{"compound": "GaMo4S8", "space_group": "F-43m", "method": "vdW-DF2", "Mo spin moment [μB]": 0.18}